[r2SCAN+rVV10] lutetium-doped wurtzite GaN (16.7% of cation sites), biaxially strained (+1%) (0001) film, single Ga40Lu8N48 SQS, coherent polarization reversal through the layered hexagonal phase: transition-state volume per cation = 23.25 Å3, lattice parameter ratio c/a of the transition-state structure = 1.497, computed bandgap energy (at the transition state) = 1.93 eV
[PBEsol] tetragonal (P42/nmc) ZrO2 with Al on 6.25% of the cation sites and V on 6.25% of the cation sites, stress-free, one quasi-random Zr28Al2V2O64 cell (remark: the same calculation in r2SCAN+rVV10 missed its lab check; the tetragonal cell is distorted, and is tetragonal only on average): tr(ε^S)/3 (static, relative) = 33.4, smallest principal static relative permittivity, strain-clamped = 21.0, second-largest principal static permittivity at constant strain = 37.9, largest principal static relative permittivity ε^S = 41.3
[PBEsol] Te-doped t-HfO2 (P42/nmc, 6.25% Te on cation sites), σ = 0, single SQS configuration, Hf30Te2O64 (remark: the same calculation in r2SCAN+rVV10 missed its lab check; the tetragonal cell is distorted, and is tetragonal only on average): energy referenced to the polar Pca21 structure = 73.7 meV per formula unit
[scalar-relativistic r2SCAN] an isolated pair of neutral F and Ar atoms, lowest electronic state found, classical scattering by the repulsive part of the potential, Ar striking F at rest, by laboratory energy (remark: not checked against measurements): S_n(E = 310 eV) = 293 eV Å², S_n(E = 931 eV) = 514 eV Å², S_n(E = 3103 eV) = 780 eV Å², S_n(E = 9308 eV) = 928 eV Å²